First-principles data

VSi2 (P6_222), O at a vacancy trap on the V sublattice, O next to 3 Si; DFT-r2SCAN (remark: not checked against measurements); binding energy E_b between the vacancy and the O interstitial (zero-point vibrations omitted, positive if binding is favourable) 1.83 eV; E_bind(O_i–vacancy) incl. ZPE (attraction positive) 1.85 eV